First-principles data

| Formula | Space group | Case | Method | Substitution energy [eV] |
|---|---|---|---|---|
| monoclinic AlAsInSb | Pm, #6 | P_Sb defect (next to 1 Al and 3 In), 1/6 substitution | PET-OMat-S (machine-learned potential) | -0.6 |